Simulation summary

Task: estimate the ωB97M-V/SMD//B3LYP-D4 result for the aqueous cleavage of the Hf-O bond of Hf(OH)3-OHf(OH)3 (a cluster model of HfO2) by oxalic acid (3 further explicit waters, etchant at 1 mol/L, a path on which the metal first binds the new group) (remark: this method missed its lab check; the change with temperature is unreliable; rough, as its top isn't a saddle; the metal has fewer neighbors than in many solids, so may react far more easily than its film; the metal may hold too few waters; ωB97M-V's barriers on metals are below measured ones; forms with a further bridge, which can be much lower, were left out).
Answer: effective activation Gibbs energy at 80 °C (maximum rise above the lowest preceding minimum, reactants included) 71.3 kJ mol⁻¹ and log₁₀(k_TST/s⁻¹) per bond (80 °C, [etchant] = 1 M) 2.3

Task: estimate the r²SCAN with semicore states result for an In atom (bonded to 6 O at 2.06 to 2.39 Å) in amorphous InGaZnO4 (defect-free, quenched sample 3) (remark: such values missed their lab check, which had only other elements; a learned potential made the glass).
Answer: C_Q (e²qQ/h) of ¹¹⁵In -264 MHz